r²SCAN+rVV10 gives an S atom (bonded to 2 H, and to Hf of the surface) of intact adsorbed H2S on fluorinated monoclinic HfO$_{2}$(-111) surface (18.3 F/nm²) (areal coverage of 0.76 per square nanometer) (remark: the surface is metastable, as it has a lower form; a bond of the surface opens) a min. S-H bond distance of 1.34 Å, a maximum bond distance r$_{max}$(S–H) of 1.35 Å, a S–Hf bond length to the surface of 2.94 Å and a height h above the top non-H atom of the adsorbate-free slab of 0.7 Å.
r²SCAN+rVV10 gives an S atom (bonded to 2 H, and to Ga of the surface) of intact adsorbed H2S on clean In$_{0.5}$Ga$_{0.5}$As(110) (areal coverage of 0.69 per square nanometer) (remark: the alloy is an ordered stand-in) a min. S-H bond distance of 1.36 Å, a maximum bond distance r$_{max}$(S–H) of 1.38 Å, a S–Ga bond length to the surface of 2.53 Å and a height h above the top non-H atom of the adsorbate-free slab of 1.4 Å.